{"compound": "hydrogen-terminated Si(001)-2×1 surface with SB steps in the rebonded configuration", "system": "reaction BCl3(g) + H* → BCl2* + HCl(g) (exchange with a surface group; the two bonds swap partners) at a surface Si atom that is rebonded to a step, surface cell area 4.73 nm²", "method": "r2SCAN+rVV10", "transition-state interatomic distance of the B–Si bond made in the reaction [angstrom]": 2.15, "transition-state interatomic distance of the Cl–H bond made in the reaction [angstrom]": 1.60, "R(Si-H) in the transition-state geometry, bond broken [angstrom]": 1.87, "R(B-Cl) in the transition-state geometry, bond broken [angstrom]": 2.37, "lower bound on the magnitude of the imaginary frequency at the transition state [cm^-1]": 636}